DFT results

crystal; space group; system; theory; remark; result; measured
Pb4SnS5; R-3m, No. 166; (11-20) slab, 8.4 Å film; PBE; -; valence band maximum below the vacuum level 4.46 eV; -
Mg2CdZnTe4; P3m1, No. 156; Sb incorporated on the Cd sublattice, 1 in 4; rev-vdW-DF2; doubtful: it includes the strain energy of another functional's geometry; ΔE_sub 2.23 eV; -
InGaAlAs3; Pm; neutral Al-on-Ga antisite (site 1 of 2), 24-atom cell; PBEsol; -; "mean radial displacement of the defect's first coordination shell (positive outward) 0.000 angstrom; largest displacement magnitude among host-lattice atoms 0.007 angstrom"; -
LiGaS2; P-3m1; Br substituting for S, 1 in 18; rSCAN; doubtful: it includes the strain energy of another functional's geometry; ΔE_sub 0.51 eV; -
Mg3ZnS4; Pm-3m, No. 221; Ag incorporated on the Zn sublattice, 1 in 4; HSE06+D3(BJ); -; "theoretical largest energy gap near the Fermi level 1.121 eV; theoretical E_gap (HOMO-LUMO) 0.000 eV"; -
high-temperature clinoenstatite (MgSiO3); C2/c; (001) surface, 7.4 Å film; PBEsol; -; theoretical bandgap energy 3.09 eV; bulk MgSiO3 (enstatite, Pbca): band gap 8.8 eV (300 K, normal-incidence specular reflectance)
TiNbO4; Cmmm, No. 65; -; PBEsol; -; "unit cell dimension a 6.620 angstrom; unit cell dimension b 6.754 angstrom; c-axis length 2.956 angstrom; crystal density 5.144 g/cm3; ⟨dNN⟩ 1.982 angstrom; shortest nearest-neighbor distance 1.970 angstrom"; -
zinc-blende CdS; F-43m; (110) surface, 6.2 Å film; PBEsol; -; specific surface energy 0.46 J/m2; -